DFT results

Crystal, Space group, expt., Functional, Formation energy per atom [eV per atom]
trigonal SrO, P-3m1, "SrO (NaCl type, Fm-3m): formation enthalpy -592 kJ/mol (298 K)", revTPSS, -2.7
orthorhombic SrZn12, Ima2, -, r²SCAN, -0.2
Ba4PdPt3Si4, P1, -, r²SCAN, -0.9
monoclinic AlOsNF6, C2/m, -, r2SCAN+rVV10, -2.3
tetragonal CaHo2MgSe4, I4/mmm, -, r²SCAN, -1.9
orthorhombic YMgGaO4, Pnma, -, r²SCAN, -2.9
orthorhombic CdS2, Pnnm, -, r²SCAN, -0.5
Sr3BeO4, R-3c, -, r2SCAN+rVV10, -3.0
tetragonal TiO2, I4/m, TiO2 (phase not stated): formation enthalpy -944.7 kJ/mol (298 K), GGA-PBEsol, -3.1
orthorhombic NaMn2FeO6, Pnma, -, PBE0, -1.7
monoclinic Na2SrGeSb2(PO4)6, C2/c, -, r²SCAN, -2.3
tetragonal Ba2La7As3S6, I4/mmm, -, r²SCAN, -2.2